Ca₄Fe₁₄O₂₅ [R32, no. 155] / r2SCANh / formation energy -2.10 eV/atom
AlBO₄Rb₂(110) [F4̄3m, no. 216] / r2SCAN meta-GGA / surface energy 0.22 J/m2
SrMgCl4 [I41/a] / r2SCAN+rVV10 / volume 25.6 Å³/atom
HfMgPd₂Zn [C2/m, no. 12] / r2SCAN meta-GGA / net magnetic moment 0.00 μB/atom
In₁₂Sn₅Te₁₂ [I4̄3m, no. 217] / DFT (PBEsol) / density 5.64 g/cm³ / energy above competing phases 38 meV/atom
Bi₄HfO₂₄PbSr₁₀ [P1̄, no. 2] / r2SCAN meta-GGA / shear modulus 58 GPa / Young's modulus 149 GPa
GeSe [Pnma] / DFT-LDA / theoretical band gap 0.00 eV; vs experiment: GeSe (orthorhombic, Pnma): band gap 1.16 eV
GaGe₁₀In₃N₁₆ [P1, no. 1] / r2SCAN meta-GGA / volume 12.4 Å³/atom